Computed values

Compound, Symmetry, System, Method, Remark, Increase in thermal resistivity at 300 K [m K/kW]
β-Si3N4, P63/m, "interstitial Mg, charge +2, no free-carrier scattering, 1e20 defects/cm³, averaged over directions", PBEsol (partly with r2SCAN force constants) + T-matrix and Boltzmann transport, "the same calculation in r2SCAN missed its lab check on dopants that give free carriers; the defect's scattering is probably a little low; this method makes the pure crystal's conductivity far too high; rough, as an atom is too loosely held to be harmonic", 2.4